Simulation summary

## the reaction AlH(CH3)2* → Al(CH3)2* + H* on Al-terminated θ-CuAl2(001) precovered with 2.2 dmap per nm², 1.83 nm² cell, dmap: 1-dimethylamino-2-propoxide
harmonic transition-state theory on RPBE//rev-vdW-DF2 results
remark: the surface itself rearranges
log10 of the site-normalized backward rate constant in s⁻¹ at unit coverages, 300 °C: 13.1
decadic logarithm of the reactive sticking coefficient at 300 °C in the absence of blocking by the layer: -7.2

## reaction Mo(PhEt)2* + O* → Mo(PhEt)* + cyclo[C(CH2CH3)CHCH(O)CHCHCH]* on Mo(111), PhEt: ethylbenzene
harmonic transition-state theory on RPBE//rev-vdW-DF2 results
remark: the barrier may be far too high, as the path may not begin at the reactant's lowest pose; only an estimate, as no saddle converged
log10 of the site-normalized backward rate constant in s⁻¹ at unit coverages, 300 °C: -10.8

## C54-TiSi2(111) surface step SiH3CH3(a) → SiH2CH3(a) + H(a) (Si-terminated, 1.7 C6H6/nm² preadsorbed), 1.82 nm² cell
harmonic transition-state theory on r2SCAN+rVV10//rev-vdW-DF2 results
remark: the same calculation in rev-vdW-DF2 missed its lab check on clean surfaces' barriers
log10 of the site-normalized backward rate constant in s⁻¹ at unit coverages, 300 °C: 8.9

## reaction RhCp(CO)2* → Rh(CO)2* + (Cp)* on Rh(100)
harmonic transition-state theory on RPBE//rev-vdW-DF2 results
log10 of the site-normalized backward rate constant in s⁻¹ at unit coverages, 300 °C: 2.8
reactive sticking coefficient at 300 °C (log10): 0.0

## reaction Ru(chd)(CO)3* + O* → Ru(CO)3* + cyclo[CH(O)CH2CH2CHCHCH]* on Ru(0001), chd: 1,3-cyclohexadiene
harmonic transition-state theory on rev-vdW-DF2 results
remark: this method missed its lab check on barriers; a ligand is bound by another atom than usual; only an estimate, as no saddle converged
log10 of the site-normalized backward rate constant in s⁻¹ at unit coverages, 300 °C: -5.9

## reaction Hf(cyclo[CCHCHCHCH])(N(CH3)2)3* → Hf(N(CH3)2)3* + cyclo[CCHCHCHCH]* on Si-terminated HfSi(210) (axes b < c < a)
harmonic transition-state theory on optB88-vdW//rev-vdW-DF2 results
remark: the same calculation in rev-vdW-DF2 missed its lab check on barriers
log10 of the site-normalized backward rate constant in s⁻¹ at unit coverages, 300 °C: 0.5

## reaction Al(C2H5)(MeCp)* → Al(C2H5)* + (MeCp)* on Al-terminated D023-ZrAl3(110)
harmonic transition-state theory on optB88-vdW//rev-vdW-DF2 results
remark: the same calculation in rev-vdW-DF2 missed its lab check on barriers; no saddle, as the path falls straight to the products
log10 of the site-normalized backward rate constant in s⁻¹ at unit coverages, 300 °C: 10.3

## the reaction AlH(CH3)2* → AlH(CH3)* + CH3* on Al/Sc-terminated Al3Sc(111) precovered with 8.6 CH3 per nm², 1.16 nm² cell
harmonic transition-state theory on r2SCAN+rVV10//rev-vdW-DF2 results
remark: the same calculation in rev-vdW-DF2 missed its lab check on clean surfaces' barriers; the layer rearranges into a higher form than its reference, and a lower one may exist
log10 of the site-normalized backward rate constant in s⁻¹ at unit coverages, 300 °C: 8.9